tetragonal Ba₃Sn₂O₇ [I4/mmm], hafnium substitutional on tin, 1 in 4; DFT-HSE06; calculated maximum gap around the Fermi energy: 4.400 eV; calculated highest occupied to lowest unoccupied eigenvalue gap: 4.400 eV